amorphous In-Ga-Zn oxide (In:Ga:Zn = 2:1:3), Zn atom (bonded to 4 O at 1.90 to 2.11 Å), defect-free, quenched sample 1 by HSE06 on r²SCAN geometries (remark: such values missed their lab check; a learned potential made the glass) => quadrupole coupling C_Q of ⁶⁷Zn 25.3 MHz
amorphous InGaZnO4 of low density (5.24 g/cm³), Zn atom (bonded to 3 O at 1.86 to 1.91 Å), defect-free, quenched sample 8 by r²SCAN with semicore states (remark: such values missed their lab check; a learned potential made the glass) => quadrupole coupling C_Q of ⁶⁷Zn 56.2 MHz
amorphous In-Ga-Zn oxide (In:Ga:Zn = 2:3:1), Zn atom (bonded to 5 O at 1.95 to 2.29 Å), defect-free, quenched sample 2 by r²SCAN with semicore states (remark: such values missed their lab check; a learned potential made the glass) => quadrupole coupling C_Q of ⁶⁷Zn -23.3 MHz
amorphous Ga-Zn oxide (Ga:Zn = 1:2), Zn atom (bonded to 4 O; 2.10 Å from the defect) at an O vacancy holding one H (charge -1; as H on metal; the missing O was bonded to 4 Zn; nearest metals Zn at 1.6 Å, Zn at 1.8 Å, Zn at 1.9 Å, Zn at 2.1 Å and Zn at 2.9 Å) by LAK on r²SCAN geometries (remark: such values missed their lab check; a learned potential made the glass; it may ionize in a larger cell; metals trap two of the electrons, and in HSE06 such forms are almost never as stable as charge +1) => quadrupole coupling C_Q of ⁶⁷Zn -19.9 MHz
amorphous indium zinc oxide with an atomic In:Zn ratio of 1:3, Zn atom (bonded to 4 O; 3.57 Å from the defect) at interstitial H (charge -1; as H on metal; nearest metals Zn at 1.7 Å, Zn at 1.8 Å, In at 2.7 Å, Zn at 2.7 Å and Zn at 2.9 Å) by LAK on r²SCAN geometries (remark: such values missed their lab check; a learned potential made the glass; usually not the lowest form at this charge) => quadrupole coupling C_Q of ⁶⁷Zn -25.3 MHz
non-crystalline In–Ga–Zn oxide with [In]:[Ga]:[Zn] = 5:1:6, Zn atom (bonded to 4 O; 2.88 Å from the defect) at an O vacancy holding one H (charge -1; as H on metal; the missing O was bonded to 1 In, 1 Ga and 1 Zn; nearest metals Ga at 1.6 Å, In at 2.2 Å, Zn at 2.9 Å, In at 3.3 Å and In at 3.5 Å) by HSE06 on r²SCAN geometries (remark: such values missed their lab check; a learned potential made the glass; it may ionize in a larger cell; metals trap two of the electrons, and in HSE06 such forms are almost never as stable as charge +1) => quadrupole coupling C_Q of ⁶⁷Zn 42.2 MHz
non-crystalline In–Ga–Zn oxide with [In]:[Ga]:[Zn] = 1:1:2, Zn atom (bonded to 4 O; 3.62 Å from the defect) at an O vacancy (charge +2; the missing O was bonded to 1 Ga and 2 Zn; nearest metals Zn at 2.4 Å, Zn at 2.5 Å, Ga at 3.0 Å, Zn at 3.6 Å and Zn at 3.6 Å) by DFT (r2SCAN) (remark: such values missed their lab check; a learned potential made the glass) => quadrupole coupling C_Q of ⁶⁷Zn 13.9 MHz, field-gradient asymmetry η 0.89
non-crystalline In–Ga–Zn oxide with [In]:[Ga]:[Zn] = 4:2:3, Zn atom (bonded to 5 O; 3.41 Å from the defect) at an O vacancy (charge 0; the missing O was bonded to 2 In and 1 Ga; nearest metals Ga at 1.4 Å, In at 1.8 Å, In at 2.3 Å, Zn at 2.7 Å and Zn at 3.4 Å) by HSE06 on r²SCAN geometries (remark: such values missed their lab check; a learned potential made the glass) => quadrupole coupling C_Q of ⁶⁷Zn 19.0 MHz
non-crystalline In–Ga–Zn oxide with [In]:[Ga]:[Zn] = 1:1:4, Zn atom (bonded to 4 O; 3.38 Å from the defect) at an O vacancy (charge 0; the missing O was bonded to 1 Ga and 2 Zn; nearest metals Ga at 1.5 Å, Zn at 1.7 Å, Zn at 1.7 Å, Zn at 3.4 Å and Zn at 3.4 Å) by HSE06 on r²SCAN geometries (remark: such values missed their lab check; a learned potential made the glass; the sign means little, as η is near 1) => quadrupole coupling C_Q of ⁶⁷Zn 16.1 MHz
amorphous indium zinc oxide with an atomic In:Zn ratio of 1:1, Zn atom (bonded to 4 O; 2.80 Å from the defect) at interstitial H (charge -1; as H on metal; nearest metals In at 1.8 Å, Zn at 1.9 Å, In at 2.5 Å, In at 2.8 Å and Zn at 2.8 Å) by LAK on r²SCAN geometries (remark: such values missed their lab check; a learned potential made the glass; usually not the lowest form at this charge) => quadrupole coupling C_Q of ⁶⁷Zn 11.5 MHz
amorphous In-Ga-Zn oxide (In:Ga:Zn = 4:1:1), Zn atom (bonded to 4 O at 1.89 to 2.13 Å), defect-free, quenched sample 3 by HSE06 on r²SCAN geometries (remark: such values missed their lab check; a learned potential made the glass) => quadrupole coupling C_Q of ⁶⁷Zn 23.2 MHz
non-crystalline In–Ga–Zn oxide with [In]:[Ga]:[Zn] = 1:3:6, Zn atom (bonded to 4 O; 3.75 Å from the defect) at an O vacancy holding one H (charge +1; as H on metal; the missing O was bonded to 2 Ga and 2 Zn; nearest metals Ga at 1.9 Å, Zn at 2.1 Å, Zn at 2.5 Å, Ga at 3.0 Å and Zn at 3.1 Å) by HSE06 on r²SCAN geometries (remark: such values missed their lab check; a learned potential made the glass) => quadrupole coupling C_Q of ⁶⁷Zn 26.1 MHz
amorphous gallium zinc oxide with an atomic Ga:Zn ratio of 1:5, Zn atom (bonded to 4 O; 3.51 Å from the defect) at an O vacancy (charge +2; the missing O was bonded to 1 Ga and 3 Zn; nearest metals Zn at 2.3 Å, Zn at 2.4 Å, Ga at 2.7 Å, Zn at 2.7 Å and Zn at 3.2 Å) by DFT (r2SCAN) (remark: such values missed their lab check; a learned potential made the glass) => quadrupole coupling C_Q of ⁶⁷Zn 11.7 MHz, field-gradient asymmetry η 0.21
amorphous indium zinc oxide with an atomic In:Zn ratio of 1:2, Zn atom (bonded to 5 O; 2.87 Å from the defect) at an O vacancy holding one H (charge +1; as H on metal; the missing O was bonded to 4 In; nearest metals In at 1.9 Å, In at 2.2 Å, In at 2.5 Å, Zn at 2.9 Å and In at 2.9 Å) by HSE06 on r²SCAN geometries (remark: such values missed their lab check; a learned potential made the glass) => quadrupole coupling C_Q of ⁶⁷Zn 13.0 MHz
amorphous gallium zinc oxide with an atomic Ga:Zn ratio of 1:1, Zn atom (bonded to 4 O; 2.78 Å from the defect) at an O vacancy (charge +2; the missing O was bonded to 1 Ga and 3 Zn; nearest metals Ga at 2.5 Å, Zn at 2.6 Å, Zn at 2.7 Å, Zn at 2.8 Å and Ga at 3.6 Å) by DFT (r2SCAN) (remark: such values missed their lab check; a learned potential made the glass; includes a lasting rearrangement of the glass) => quadrupole coupling C_Q of ⁶⁷Zn 21.9 MHz, field-gradient asymmetry η 0.78
amorphous In-Ga-Zn oxide (In:Ga:Zn = 1:3:2), Zn atom (bonded to 5 O and 1 H; to 5 O without the defect; 1.98 Å from the defect) at interstitial H (charge -1; as H on metal; nearest metals In at 1.8 Å, Zn at 2.0 Å, In at 2.8 Å, Ga at 2.9 Å and Zn at 3.2 Å) by LAK on r²SCAN geometries (remark: such values missed their lab check; a learned potential made the glass; usually not the lowest form at this charge) => quadrupole coupling C_Q of ⁶⁷Zn -15.3 MHz